Crystal & Space group & System & Method & Remark & Result \\
\hline
Si & Fd-3m & interstitial Fe atom at an intrinsic stacking fault (ISF) on (111), in the q = 0 charge state & r²SCAN & - & m(Fe) at the energetically preferred site within the fault 1.68 μ_B; local magnetic moment on Fe in the bulk-like region away from the fault 1.93 μ_B \\
individual Ti atom on a free-standing 1H-WSe$_2$ monolayer in which O occupies one Se site of the upper Se plane & - & - & RPBE on r2SCAN+rVV10 geometries & the same calculation in r2SCAN+rVV10 missed its lab check & energy at the penetration transition state, referenced to the free atom -0.02 eV; ΔE$_{TS}$ for passing through the sheet (ref. adatom on pristine sheet) 1.16 eV \\
reaction GeH$_2$FCl(g) + e⁻ → GeHFCl⁺(g) + H(g) + 2e⁻ & - & - & ωB97M-V//ωB97X-D3(BJ) & not checked against measurements & thermochemical threshold at 0 K 11.93 eV \\
surface species SiI$_2$OCH(CH$_2$N(CH$_3$)$_2$)(CH$_3$) on mixed-terminated (Ni/Si) NiSi(111) & - & - & RPBE//rev-vdW-DF2 & the same calculation in rev-vdW-DF2 missed its lab check & formation energy (against CH4(g), NH3(g), H2O(g), SiH4(g), HI(g) and H2(g)) 3.58 eV \\
the fcc Cu(111) / Pd3Si-terminated Fe2P-type Pd2Si(0001) junction & - & listed from the bottom up, matched at 7:1 surface cells, strained by up to 1.7%, each crystal's close-packed rows turned from the last one's by 10° & r²SCAN & an idealized interface & interlayer spacing between the lower Cu and the upper Pd$_2$Si 2.11 Å; shortest Cu-Si distance between the lower Cu and the upper Pd$_2$Si 2.46 Å; shortest Cu-Pd distance between the lower Cu and the upper Pd$_2$Si 2.54 Å \\
bare RuAl(110) & - & Cl atom (in Cl4Ta; bonded to Ta, and to 2 Ru of the surface) of reacted TaCl5 (split into Cl4Ta (on Al and Ru) and Cl (on Al and Ru)), coverage 1.00 per nm² & r2SCAN ΔSCF on r2SCAN+rVV10 geometries & its lab check passed, but had no case like this; other products may be lower & Cl 2p3/2 BE (vs. E$_F$, one-point calibration to experiment) 198.71 eV \\
gas-phase dissociation SnEt2Cl → SnEt2 + Cl & - & - & ωB97M-V//ωB97X-D3(BJ) & not checked against measurements & bond dissociation energy at 0 K 3.09 eV \\
Zr & P6$_3$/mmc & nitrogen diffusing interstitially, fast-diffusion direction, almost isotropic & PBEsol + harmonic transition-state theory on rescaled r2SCAN geometries and vibrations & the same calculation in r2SCAN missed its lab check on diffusivities & log10 diffusivity (m²/s, T = 100 °C) -39.2; log10 diffusivity (m²/s, T = 400 °C) -24.4; log10 diffusivity (m²/s, T = 800 °C) -17.5; Arrhenius activation energy E$_a$ of diffusion at 400 °C 2.46 eV; log10 D$_0$ (D$_0$ in m²/s, T = 400 °C) -6.0 \\
an isolated pair of neutral Cr and Bi atoms & - & lowest electronic state found, head-on collision, by centre-of-mass energy & scalar-relativistic LDA & not checked against measurements; lacks spin-orbit coupling, which matters here & distance of closest approach at 1 eV 1.937 Å; distance of closest approach at 3 eV 1.851 Å; distance of closest approach at 10 eV 1.673 Å; distance of closest approach at 30 eV 1.447 Å; distance of closest approach at 100 eV 1.162 Å \\
SiH$_2$Cl$_2$(ads) on bare β-phase Mo$_2$N(001) & - & non-dissociative adsorption, θ = 0.69 nm⁻² & vdW-DF2 & the same calculation in r2SCAN+rVV10 missed its lab check; the slab relaxes otherwise than in r2SCAN+rVV10; the surface is metastable, as it has a lower form; at best metastable, as a reacted form is lower in r2SCAN+rVV10 & adsorption energy E$_{ads}$ (negative = exothermic) -1.50 eV \\
cyclo[C(CHCH$_3$)CHCHCHCHCH]_ads → cyclo[C(CHCH$_2$)CHCHCHCHCH]_ads + H_ads at the ruthenium (10-11) surface & - & - & rev-vdW-DF2 & - & C-H separation at the saddle point for the dissociating bond 1.44 Å; magnitude of the TS imaginary frequency with the slab atoms held fixed 767 cm-1; net atomic Bader charges summed over the adsorbate in the transition state -0.65 e; ZPE correction to E$_a$,fwd -0.16 eV \\
gaseous BOCl2⁺ & - & singlet, rearranged, cation of: dichlorooxoboron & ωB97X-D3(BJ) & - & B–O distance 1.258 Å; shortest boron–chlorine distance 1.620 Å \\